the reactant complex of the gas-phase ligand exchange WH3(O)F + BH3 → WH4(O) + BH2F, singlet; ωB97X-V; distance between the B and F atoms that become bonded in the reaction 3.19 angstrom; Mayer bond order for the boron–fluorine bond established in the course of the reaction 0.00